ordered PdI₂.₅Br₀.₅ [No. 9]
functional: r2SCAN+rVV10
net spin moment: 0.00 μB per atom